Formula, Symmetry, System, Method, Remark, Result
cluster of 2 Fe atoms on freestanding single-layer MoS2 with one S vacancy per 16 top-layer S sites, -, "lowest-lying isomer found, unreacted with the support", HSE06+D3(BJ)//r2SCAN+rVV10, the same calculation in r2SCAN+rVV10 missed its lab check; its magnetic state differs between methods, "average binding energy per atom of the supported cluster, free-atom reference (positive = bound) 2.66 eV"
monoclinic ZrO2, P21/c, "Sc on Zr's site next to Ta on Zr's site, in its lowest form at each charge", HSEsol, its two charges lie on unlike sites or axes; not checked against measurements, (0/-) level relative to the valence band maximum 4.86 eV; pressure coefficient of ε(0/-1) − EV 23 meV/GPa; linear pressure coefficient of E_CBM − ε(0/-1) -16 meV/GPa
tetragonal (P42/nmc) Hf0.75Zr0.25O2 with Ti on 6.25% of the cation sites, -, "stress-free, one quasi-random Hf23Zr7Ti2O64 cell", r2SCAN, the same calculation in r2SCAN+rVV10 missed its lab check, energy relative to the polar o-phase (Pca2_1) 49.1 meV per formula unit
a-InGaO (In:Ga = 1:2), -, "Ga atom (bonded to 4 O; 3.29 Å from the defect) at an O vacancy (charge 0; the missing O was bonded to 1 In and 2 Ga; nearest metals Ga at 1.5 Å, In at 1.5 Å, Ga at 2.5 Å, Ga at 3.3 Å and In at 3.4 Å)", HSE06 on r2SCAN geometries, such values missed their lab check; a learned potential made the glass, nuclear quadrupole coupling constant C_Q of ⁷¹Ga 12.6 MHz
otherwise H-terminated Si(110), -, "band of the Si-H stretch of SiH bonded to three Si (4 modes per cell) beside the reacting site before the step SiCl4(g) → SiCl3* + Cl* (at two bonded surface atoms (bare Si and bare Si)), 1.3 nm² surface cell", rev-vdW-DF2, -, intensity-weighted average harmonic wavenumber 2070 cm-1
"oxygen vacancy in amorphous mixed In–W oxide, metal ratio In:W = 14:1", -, -, DD-PBE0, "a learned potential made the glass; not checked against measurements; single trapped electrons weren't searched, and may be lower in hybrids; some of its traps are shallow in r2SCAN, and may ionise in a larger cell; leaves out sites that trap nothing; at some sites another trap is over 1 eV lower", "spread (1σ) of the +2/0 defect transition level over sites 0.58 eV; spread (1σ) of the +2/0 defect transition level over sites, once any downhill hop has occurred in each charge state 0.49 eV; site-to-site spread (SD) of the +2/0 CTL, both charge states held at one site 0.29 eV"
gaseous CH2SH, -, name: sulfanylmethyl radical, binary-encounter-Bethe (BEB) theory on G0W0 levels//ωB97X-D3(BJ), not checked against measurements, "electron-impact ionization rate constant (Maxwellian EEDF, Te = 2 eV) 3.8e-16 m³/s; electron-impact ionization rate constant (Maxwellian EEDF, Te = 3 eV) 2.3e-15 m³/s; electron-impact ionization rate constant (Maxwellian EEDF, Te = 5 eV) 1.2e-14 m³/s; electron-impact ionization rate constant (Maxwellian EEDF, Te = 10 eV) 5.7e-14 m³/s"
gaseous NbCl5(PMe3), -, name: pentachloro(trimethylphosphine)niobium, G0W0@ωB97X-D3(BJ)//ωB97X-D3(BJ), not checked against measurements, "EB of occupied level 13 (numbered from the HOMO, degenerate levels grouped) 15.7 eV; EB of occupied level 14 (numbered from the HOMO, degenerate levels grouped) 16.2 eV; EB of occupied level 15 (numbered from the HOMO, degenerate levels grouped) 18.7 eV; EB of occupied level 16 (numbered from the HOMO, degenerate levels grouped) 23.3 eV; EB of occupied level 17 (numbered from the HOMO, degenerate levels grouped) 24.3 eV; EB of occupied level 18 (numbered from the HOMO, degenerate levels grouped) 24.7 eV"